threefold-coordinated Si atom bonded to two Si and one O, close to the HfO₂/Si(001) interface, 0.4 Å into the Si from interface 1, the upper (001) face of Si against HfO2, total charge 0, reaction: Si-H + H′2 → Si-H′ + HH′ / DFT (r2SCAN) (remark: one path at one site in one model; the same calculation in HSE06 missed its lab check) / forward barrier height: 2.05 eV
near-interface C dangling bond backed by three Si, SiO₂ on the polar faces of 4H-SiC, model 2, 0.8 Å into the 4H-SiC from interface 2, the C face, (000-1), of 4H-SiC against SiO2, total charge 0, reaction: C• + H2 → C-H + H / HISS (remark: one path at one site in one model; the start is hardly a minimum; the same calculation in HSE06 missed its lab check) / forward barrier height: 0.06 eV / total-energy change from initial to final state: -0.17 eV
O vacancy near the interface between amorphous SiO₂ and monolayer MoS₂, SiO₂ on top, 3.2 Å into the amorphous SiO2 from interface 1, total charge 0, reaction: Si-Si + H2 → Si-H + H-Si / HSE06+D3(BJ) (remark: one path at one site in one model; may include a change elsewhere in the stack; not checked against measurements) / forward barrier height: 2.28 eV / barrier height for the reverse reaction: 3.10 eV / total-energy change from initial to final state: -0.83 eV
•Si≡(Ge,O,Si) dangling bond near the interface of the HfO₂/SiO₂/Si₀.₅Ge₀.₅(001) stack with the Si₀.₅Ge₀.₅ strained to Si, 0.7 Å into the Si0.5Ge0.5 from interface 1, the upper (001) face of Si0.5Ge0.5 against SiO2, total charge 0, reaction: Si• + NH3 → Si-NH2 + H / hybrid DFT (HSE06) (remark: one path at one site in one model; the molecule starts bonded to another atom; the released atom ends up bonded, not free; more than one step, with one saddle converged; not checked against measurements) / forward barrier height: 2.89 eV
N vacancy near the interface of Si₃N₄ on the polar faces of Al₀.₂₅Ga₀.₇₅N, 0.8 Å into the Al0.25Ga0.75N from interface 2, the N face, (000-1), of Al0.25Ga0.75N against Si3N4, total charge +1, reaction: the N vacancy + H2 → 2 H on its cations / HISS (remark: one path at one site in one model; the start was held apart, and is no minimum; the H2 is bound to the site; a doubtful saddle; no saddle lies above both ends; the climb out of an intermediate well exceeds this barrier; more than one step, with one saddle converged; not checked against measurements) / forward barrier height: 0.00 eV
regular Si-O bond in the near-interface region of SiO₂ on the (001) surface of Si₀.₅Ge₀.₅ strained to Si, 0.6 Å into the Si0.5Ge0.5 from interface 1, total charge 0, reaction: Si-O + HF → Si-F + H-O / RPBE (remark: one path at one site in one model; not checked against measurements) / forward barrier height: 0.93 eV / barrier height for the reverse reaction: 0.32 eV / total-energy change from initial to final state: 0.61 eV
threefold-coordinated Si atom bonded to two Si and one O, close to the HfSiO₄/Si(001) interface, 0.7 Å into the Si from interface 1, the upper (001) face of Si against HfSiO4, total charge 0, reaction: Si• + H2O → Si-OH + H / LC-ωPBE (remark: one path at one site in one model; the start was held apart, and is no minimum; the released atom ends up bonded, not free; more than one step, with one saddle converged; the path dips below its start; not checked against measurements) / forward barrier height: 0.10 eV
a Ge dangling bond (backed by three O) near the interface of nitrided GeO2 on Ge(001), 5.1 Å into the amorphous GeO2 from interface 1, total charge 0, reaction: Ge• + H2O → Ge-OH + H / DFT (r2SCAN) (remark: one path at one site in one model; the released atom ends up bonded, not free; not checked against measurements) / forward barrier height: 1.61 eV / barrier height for the reverse reaction: 1.50 eV / total-energy change from initial to final state: 0.11 eV
O3≡Si• dangling bond near the SiO₂/Si(110) interface, 4.3 Å into the amorphous SiO2 from interface 2, total charge 0, reaction: Si-H + HF → Si-F + H2 / DFT (r2SCAN) (remark: one path at one site in one model; the reactants have a lower arrangement; not checked against measurements) / forward barrier height: 1.24 eV / total-energy change from initial to final state: -1.34 eV
As dangling bond with one As, one Ga and one In back-bond near the Al₂O₃/As-terminated In₀.₅Ga₀.₅As(001) interface, 1.3 Å into the In0.5Ga0.5As from interface 1, the upper As-terminated (001) face of In0.5Ga0.5As against Al2O3, total charge 0, reaction: among the atoms of As• + HCl, a step that breaks Al-O and Cl-H and forms As-H, Al-Cl, O-Al, O-Al, Al-O and Al-Cl / HISS (remark: one path at one site in one model; a more direct path may be much lower; may include a change elsewhere in the stack; not checked against measurements) / forward barrier height: 0.11 eV / barrier height for the reverse reaction: 2.26 eV
threefold-coordinated Ge atom bonded to two Ge and one O, close to the HfO₂/Ge(001) interface, 0.4 Å into the Ge from interface 2, the lower (001) face of Ge against HfO2, total charge 0, reaction: Ge-H + H′2 → Ge-H′ + HH′ / HISS (remark: one path at one site in one model; an end point may not be fully relaxed; more than one step, with one saddle converged; the path dips below its start; not checked against measurements) / forward barrier height: 0.68 eV
V_O near the orthorhombic Hf₀.₅Zr₀.₅O₂(100)/amorphous Al₂O₃ interface, 0.8 Å into the orthorhombic Hf0.5Zr0.5O2 from interface 1, total charge 0, reaction: the O vacancy + H2 → 2 H on its cations / DFT (r2SCAN) (remark: one path at one site in one model; the bonds that change differ from those named; the start was held apart, and is no minimum; a carrier stays in the bands, so the reacting atoms have another charge; not checked against measurements) / forward barrier height: 0.46 eV / total-energy change from initial to final state: -0.11 eV